Calculated properties

When the gas-phase reaction MoO2Br2 + Si(OH)(NH2)3 → MoO2(OSi(NH2)3)Br + HBr (second reactant: a molecular model of a silanol on nitride; surface modeled: silicon nitride) is calculated with transition-state theory with Eckart tunneling on PW6B95-D3(BJ)//ωB97X-D3(BJ) (remark: not checked against measurements; another of the model's groups binds in the highest saddle, which may lie too low), the log10 of the rate constant in cm³ molecule⁻¹ s⁻¹ (100 °C, high-pressure limit) is -16.5, the log10 of the rate constant in cm³ molecule⁻¹ s⁻¹ (200 °C, high-pressure limit) is -16.6, the log10 of the rate constant in cm³ molecule⁻¹ s⁻¹ (300 °C, high-pressure limit) is -16.7 and the log10 of the rate constant in cm³ molecule⁻¹ s⁻¹ (400 °C, high-pressure limit) is -16.7. When a lone lithium (Li) atom on free-standing monolayer h-BN with an isolated B vacancy, lattice stretched 2% in both in-plane directions is calculated with rev-vdW-DF2 on r²SCAN+rVV10 geometries (remark: the same calculation in r2SCAN+rVV10 missed its lab check), the binding energy (at its deepest site, against the free atom, positive if bound) is 5.21 eV, the energy relative to the free atom (at the transition state for passing through) is -3.88 eV, the energy relative to an adatom on the pristine sheet (at its deepest site) is -5.04 eV and the energy relative to an adatom on the pristine sheet (at the transition state for passing through) is -3.71 eV.